DFT results

[r²SCAN] K₃NiO₂(O₂)₂ (space group P1̄, #2): net moment = 0.00 μB per atom
[r²SCAN] Mn₅Ge₃C (space group P6₃/mcm, #193): net moment = 1.47 μB per atom